Simulation summary

Formula, Space group, System, Method, Result
(001)-oriented Ba8Sb4H2O surface, "I4/mmm, tetragonal", "terminated by Ba over Sb, from the bulk band edges", hybrid DFT (HSE06), electron affinity 2.5 eV
Nb3Al2C (niobium aluminum carbide), "P4_132, cubic", "neutral vacancy on the niobium sublattice (VNb), Nb-rich", DFT (r2SCAN), Δμ_tot 0.0 Bohr magnetons